Task: estimate the DFT (r2SCAN) result for Cu₂AuSi (Pmm2, orthorhombic).
Answer: DOS at the Fermi level (SOC included) 0.28 per eV per atom

Task: estimate the r²SCAN+U result for V₂OF₅ (Pc, monoclinic).
Answer: electric field gradient Vzz at O -0.62 ×10²¹ V/m², O-site field-gradient asymmetry parameter 0.45, abs(CQ) for O 0.383 MHz and highest O NQR frequency 0.111 MHz

Task: estimate the DFT (r2SCAN) result for LaRhSi₃ (I4mm, tetragonal).
Answer: ε2 at 3 eV excluding the intraband (Drude) term 16 and ε2 at 5 eV excluding the intraband (Drude) term 10

Q: What does r²SCAN+U give for TiTa2O6 (P42/mnm)?
A: The bandgap pressure coefficient αP is -8.3 meV/GPa, the theoretical change in band gap per unit volumetric strain is 1.66 eV, the theoretical direct band gap deformation potential ∂Eg,dir/∂ln V is 1.51 eV, the logarithmic derivative of the magnetic moment with respect to volume is 0.74 and the bulk modulus (K) is 199 GPa.

Q: What does r²SCAN+rVV10 shifted to the HSE06 gap give for Rb₂Pb₂Se₂S (C2/m, monoclinic)?
A: The theoretical onset–gap separation (E_onset − E_gap) is 0.48 eV, the photon energy hν at the 10 per micron onset of direct absorption is 2.35 eV, the 589 nm absorption coefficient due to k-conserving transitions is 3.6 per μm and the photovoltaic efficiency limit of a 0.5 μm film from direct optical transitions is 17.7 %.

Q: What does DFT (r2SCAN) give for LaYZn₂In₂ (P3̄m1, trigonal)?
A: The wavelength of the dip in reflectivity is 460 nm and the dip reflectance is 41 %.

Task: estimate the DFT (r2SCAN) result for Rb₃Al₂(PO₄)₃ (Cmc2₁, orthorhombic).
Answer: K/G 1.68, P-wave velocity VP 4.60 km/s, shear wave velocity 2.65 km/s, mean sound speed 2.95 km/s, Debye temperature θD 346 K and minimum lattice thermal conductivity κ_min 0.86 W/m·K

Q: What does r²SCAN+rVV10 give for CsMnS₂ (C2/c, monoclinic)?
A: The mean Bader charge on cesium atoms is 0.83 e, the mean Bader charge on manganese atoms is 1.18 e and the mean Bader charge on sulfur atoms is -1.01 e.

Task: estimate the DFT (r2SCAN) result for Ti5In2Sn (I4/mmm) (remark: metallic, and in good metals electrons carry most of the heat).
Answer: K/G 1.69, P-wave velocity VP 5.37 km/s, shear wave velocity 3.09 km/s, mean sound speed 3.43 km/s, Debye temperature θD 385 K and minimum lattice thermal conductivity κ_min 0.91 W/m·K

Q: What does r²SCAN+rVV10 give for Ba₃AsAt₂ (C2/m, monoclinic)?
A: The mean Bader charge on barium atoms is 1.25 e, the mean Bader charge on arsenic atoms is -1.98 e and the mean Bader charge on astatine atoms is -0.89 e.

Q: What does DFT (r2SCAN) give for Ni₅Zn (Cmmm, orthorhombic)?
A: The magnetization is 0.49 T and the spin polarisation P(EF) is -63 %.

Q: What does DFT (r2SCAN) give for Sc₄Pd₂PtAg (R3̄m, rhombohedral)?
A: The G is 39.8 GPa, the Young's modulus E is 107 GPa, the ν is 0.35, the density is 7.89 g/cm3, the bulk modulus (K) is 118 GPa and the Ranganathan–Ostoja-Starzewski anisotropy index is 0.04.

Q: What does r²SCAN+rVV10 give for K₂ThI₂Br₄ (I4/mmm, tetragonal)?
A: The average volume of potassium atoms by Bader partitioning is 26.6 Å^3, the average volume of thorium atoms by Bader partitioning is 21.2 Å^3, the average volume of iodine atoms by Bader partitioning is 53.6 Å^3 and the average volume of bromine atoms by Bader partitioning is 42.8 Å^3.

Task: estimate the r²SCAN+rVV10 result for C₁₁H₁₀Cu₂I₂N₂S (P1̄, triclinic).
Answer: theoretical lowest direct energy gap with spin–orbit effects 1.72 eV

Task: estimate the DFT (r2SCAN) result for Cr₂FeNi₉ (P4/mmm, tetragonal).
Answer: real part ε1 of the complex permittivity for 633 nm light -6.4 and dielectric loss factor ε″ at 633 nm wavelength 31

Q: What does DFT (r2SCAN) give for CoRu5Ir6 (Immm)?
A: The net spin moment is 0.00 μB per atom.

Q: What does DFT (r2SCAN) give for the 189Os Mössbauer spectrum of NaAgOsCl6 (P-31c)?
A: The Os isomer shift relative to a ¹⁸⁹Ir source is 1.15 mm/s.

Q: What does r²SCAN+rVV10 give for PaOTe (P4/nmm, tetragonal)?
A: The lightness in the CIE L*a*b* color space is 66, the colour parameter a* is -3, the colour coordinate b* is -3 and the CIE 1976 a,b chroma is 4.

Q: What does DFT (r2SCAN) give for Ti4AlSnC2 (P-6m2)?
A: The 5p orbital population per Sn atom (occupied states) is 2.9, the 2p orbital population per C atom (occupied states) is 3.4 and the band center ε_2p − EF of occupied C states is -3.61 eV.

Q: What does DFT (r2SCAN) give for La₅Mg (P4/mmm, tetragonal)?
A: The logarithmic derivative of the magnetic moment with respect to volume is 1.81 and the bulk modulus (K) is 24.5 GPa.

Task: estimate the r²SCAN+rVV10 result for CsNaAgBr₃ (P2₁/m, monoclinic).
Answer: E(VB) − E(VB−1) 0.00 eV

Q: What does DFT (r2SCAN) give for the 155Gd Mössbauer parameters of Gd₂Ni₂In (Cmmm, orthorhombic)?
A: The Gd IS (vs. SmPd₃ source) is 0.22 mm/s, the Gd quadrupole coupling constant is -1.31 mm/s, the electric field gradient Vzz at Gd is -2.98 ×10²¹ V/m² and the Gd-site field-gradient asymmetry parameter is 0.46.

Q: What does DFT (r2SCAN) give for CaAg₂NpS₄ (I4̄m2, tetragonal)?
A: The electron mass m* in the basal (ab) plane is 2.3 m_0 and the c-axis electron effective mass is 15 m_0.

Task: estimate the DFT (r2SCAN) result for La₂PtAg (P4/mmm, tetragonal).
Answer: volume-specific absorption cross-section σ_abs/V of a small sphere in H₂O (400–700 nm) 22 μm²/μm³ and volume-specific absorption cross-section σ_abs/V of a small sphere in H₂O (700–1350 nm) 10 μm²/μm³

Q: What does DFT (r2SCAN) give for NiGe₂ (nickel digermanide) (Fm3̄m, cubic)?
A: The formation energy is -0.11 eV/atom.

Task: estimate the r²SCAN+U result for Ca2Fe(PO4)2·4H2O (P-1).
Answer: electric field gradient Vzz at P 1.61 ×10²¹ V/m² and P-site field-gradient asymmetry parameter 0.75

Task: estimate the r²SCAN+rVV10 result for Rb₃La₃PaS₈ (R3̄m, rhombohedral).
Answer: 4p orbital population per Rb atom (occupied states) 6.0, occupied Rb 4p band center relative to the valence band maximum -12.00 eV, 5d orbital population per La atom (occupied states) 1.7, 4f orbital population per La atom (occupied states) 0.2, occupied La 4f band center relative to the valence band maximum -2.83 eV and 6d orbital population per Pa atom (occupied states) 2.4

Q: What does DFT (r2SCAN) give for Zr₆FeCo₅ (Cmmm, orthorhombic)?
A: The net spin moment is 0.43 μB per atom.

Q: What does DFT (r2SCAN) give for Hf₂NbGe₆ (C222, orthorhombic)?
A: The resistivity × MFP, worst axis is 20.4 ×10⁻¹⁶ Ω m².

Q: What does DFT (r2SCAN) give for Sc2Fe2In (C2/m)?
A: The mean Bader charge on scandium atoms is 1.36 e, the mean Bader charge on iron atoms is -0.89 e and the mean Bader charge on indium atoms is -0.93 e.

Task: estimate the DFT (r2SCAN) result for CmZr₂F₁₂ (C2/m, monoclinic).
Answer: plasma energy 0.31 eV, root-mean-square Fermi velocity 0.38 ×10⁵ m/s, ρ0λ product 205 ×10⁻¹⁶ Ω m², ωp,min 0.16 eV, maximum plasma frequency 0.38 eV and product of bulk resistivity and mean free path (ρ0λ) along the optimal axis 144 ×10⁻¹⁶ Ω m²

Task: estimate the DFT (r2SCAN) result for Sc3Cu2Cd (P4/mmm).
Answer: real part ε1 of the complex permittivity for 633 nm light -1.6 and dielectric loss factor ε″ at 633 nm wavelength 10